cubic Cr4SnS8 in F-43m, no. 216 was studied in DFT-PBEsol, where its net magnetization equals 0.9 μB/atom.
orthorhombic Fe2Pd6Au in Fmmm, no. 69 was studied in hybrid DFT (HSE06), where its net magnetization equals 0.9 μB/atom.
Within rev-vdW-DF2, a slab cut parallel to the (0001) plane of Mn2Ga2Sn (~15 Å thick, indexed on the ordered crystal's axes) is found to have a net magnetization of 1.0 μB/atom.
the tetragonal LaPdMnGe2 (100) surface in I-4m2, no. 119 (d_slab = 6.4 Å) was studied in hybrid DFT (HSE06), where its net magnetization equals 0.8 μB/atom.
Within PBEsol+SOC, the monoclinic Co2Ni8Zn (100) surface in C2/m, no. 12 (d_slab = 6.1 Å) is found to have a net magnetization of 0.8 μB/atom.
A slab cut parallel to the (001) plane of NdTeCl (~8 Å thick, outermost Te replaced by S) was studied in hybrid DFT (HSE06), where its net magnetization equals 1.0 μB/atom.
the orthorhombic PtNi2 (001) surface in Cmcm, no. 63 (d_slab = 9.2 Å) was studied in DFT-PBEsol, where its net magnetization equals 0.6 μB/atom.
the rhombohedral CoOsF6 (11-20) surface in R-3, no. 148 (d_slab = 7.8 Å) was studied in DFT (r2SCAN), where its net magnetization equals 0.8 μB/atom.
Within DFT (LDA), the (110) surface of MnPd4Al5 in P4/mmm (8.5 Å film) is found to have a net magnetization of 0.3 μB/atom.
Within r2SCAN+SOC, the (100) surface of Ti2Ag3 in P4/nmm (5.0 Å film) (remark: doubtful) is found to have a net magnetization of 0.4 μB/atom.
Within DFT (LDA), the (111) surface of Fe in Fm-3m (9.8 Å film) (remark: doubtful) is found to have a net magnetization of 0.0 μB/atom.
A two-dimensional structure of tetragonal FeWO4Cl in P4/nmm, no. 129 (thickness 1 layer) was studied in r2SCAN+rVV10+SOC (remark: not the ground state), where its net magnetization equals 0.7 μB/atom.